cubic NiIn16Sn16O55 [P-43m, cubic] by DFT-r2SCAN → formation enthalpy -1.69 eV/atom
GeSbTe2I [R-3m] by DFT-r2SCAN → formation enthalpy -0.15 eV/atom
tetragonal SrCdPF [P4/nmm, tetragonal], (101)-oriented surface by r2SCAN+rVV10 → surface energy σ 0.87 J/m2
Al2SnTe [I-42d] by r2SCAN+rVV10 → magnetic moment per atom 0.00 Bohr magnetons per atom